DFT results

HSE06 predicts that Nb₂Pd₄InGa in No. 47 (under +2.25% shear between [001] and [100]) has a theoretical band gap of 0.00 eV.
mTASK predicts that BaZnO2 in P4/nmm has a theoretical band gap of 3.53 eV.
HSE06 predicts that MgCd₆ZnS₈ in No. 111 (pressurized to 4 GPa) has a theoretical band gap of 2.70 eV.
As measured, S (orthorhombic, Fddd) has a band gap of 2.6 eV. LDA gives rhombohedral S in No. 148 a theoretical band gap of 2.07 eV.
RS-DDH gives C10H16O5 in P1 a theoretical band gap of 9.19 eV.
rev-vdW-DF2 predicts that TaZrSTe₃ in No. 156 has a theoretical band gap of 0.00 eV.
PBEsol gives Ag₅Te₂Se in No. 15 (+1.2% (001) biaxial strain) a theoretical band gap of 0.00 eV.
HSE06+D3(BJ) gives C₁₃H₁₀N₄O₅ in No. 5 (pressurized to 1 GPa) a theoretical band gap of 2.79 eV.
r²SCAN predicts that Ta9Ir in C2/m (-2% uniaxial strain along [010]) has a theoretical band gap of 0.00 eV.
r2SCAN+D3(BJ) gives Hf₂NbS₃Te₃ in No. 156 (-2% (0001) biaxial strain) a theoretical band gap of 0.00 eV.
B3PW91 predicts that MgSnP₂O₈ in No. 12 has a theoretical band gap of 5.16 eV.
BEEF-vdW gives AgAuZnGeTe₄ in No. 82 a theoretical band gap of 0.00 eV.